Within RPBE//rev-vdW-DF2, *IrI2 → *IrI + *I on the Al/Ir-terminated IrAl(110) facet (remark: this method puts whole depositions too far uphill) is found to have a surface reaction energy ΔE, each adsorbate in its own cell of 0.23 eV.
the •Ge≡Ge3 defect near the HfO2/Ge(001) interface (0.7 Å into the Ge from interface 2, the lower (001) face of Ge against HfO2, total charge +1, reaction: Ge-H + H on an anion → bare Ge + H2) was studied in DFT-HSE06 (remark: one path at one site in one model; the H2 is bound to the site; a doubtful saddle; no saddle lies above both ends; not checked against measurements), where its forward barrier height equals 2.43 eV.